DFT results

* monoclinic Li<sub>2</sub>PbGeTeS<sub>2</sub>Se (space group Cm): MACE-MPA-0 (machine-learned potential) maximum zone-centre phonon frequency ω<sub>max</sub> of the modelled cell 355.1 cm^-1
* orthorhombic Cs<sub>2</sub>Li<sub>4</sub>Br<sub>3</sub>Cl<sub>3</sub> (space group I222): HSE06 maximum zone-centre phonon frequency ω<sub>max</sub> of the modelled cell 373.9 cm^-1, energy of mixing ΔE<sub>mix</sub> (reference states: CsLi<sub>2</sub>Br<sub>3</sub> and CsLi<sub>2</sub>Cl<sub>3</sub>, both in space group P-4m2) 3.910 meV/atom
* monoclinic Cd<sub>3</sub>Zn<sub>3</sub>SeOTe<sub>4</sub> (space group Cm): GGA-PBEsol maximum zone-centre phonon frequency ω<sub>max</sub> of the modelled cell 426.4 cm^-1
* TlIn4I4Br (space group Immm): PET-MAD-S 1.6 (machine-learned potential) maximum zone-centre phonon frequency ω<sub>max</sub> of the modelled cell 89.79 cm^-1, energy of mixing ΔE<sub>mix</sub> (reference states: TlIn<sub>4</sub>I<sub>5</sub> and TlIn<sub>4</sub>Br<sub>5</sub>, both in space group Immm) 3.243 meV/atom
* Ba2ZnO2Br2 (space group C2/m): LDA maximum zone-centre phonon frequency ω<sub>max</sub> of the modelled cell 696.9 cm^-1
* cubic Hf<sub>3</sub>TiRh<sub>4</sub>As<sub>4</sub> (space group P-43m): HSE06 maximum zone-centre phonon frequency ω<sub>max</sub> of the modelled cell 261.9 cm^-1, energy of mixing ΔE<sub>mix</sub> (reference states: TiRhAs and HfRhAs, both in space group F-43m) 6.962 meV/atom
* orthorhombic Ba<sub>4</sub>Li<sub>3</sub>AgP<sub>4</sub> (space group Imm2): HSE06 maximum zone-centre phonon frequency ω<sub>max</sub> of the modelled cell 367.8 cm^-1, energy of mixing ΔE<sub>mix</sub> (reference states: BaAgP and BaLiP, both in space group P63/mmc) 0.151 meV/atom
* monoclinic MgZnSeS (space group Cc): GGA-PBEsol maximum zone-centre phonon frequency ω<sub>max</sub> of the modelled cell 341.9 cm^-1, energy of mixing ΔE<sub>mix</sub> (reference states: MgZnSe<sub>2</sub> and MgZnS<sub>2</sub>, both in space group I-42d) 3.721 meV/atom